amorphous mixed oxide of indium, gallium and zinc in the atomic proportions 5:1:3, In atom (with a share of the trapped electrons; neighbours O at 2.07, 2.17, 2.21 and 2.23 Å; nearest metal Zn at 3.04 Å; 1.83 Å from the defect) at an O vacancy holding one H (charge -1; as H on metal; the missing O was bonded to 1 Ga and 2 Zn; nearest metals In at 1.6 Å, In at 1.8 Å, Zn at 1.9 Å, Zn at 3.5 Å and In at 3.6 Å) | r²SCAN ΔSCF (remark: not checked against measurements; a learned potential made the glass; it may ionize in a larger cell; metals trap two of the electrons, and in HSE06 such forms are almost never as stable as charge +1; without the cell's charged background, about 0.2 eV higher per unit of positive charge) | In 3d binding energy relative to the average for indium in the defect-free film: -0.55 eV
Cl-passivated Si(001)-(2×1), reaction SiH3(g) + Cl* → SiH3Cl(g) (abstraction by a radical) at a surface Ge atom next to Si, 2.36 nm² supercell | HSE06-D3(BJ)//r²SCAN+rVV10 with a ωB97M-V cluster correction (remark: not checked against measurements) | reaction energy with both reactants and products at infinite separation: -1.14 eV | pre-desorption reaction energy, from separated reactants to adsorbed products: -1.46 eV | product desorption energy: 0.31 eV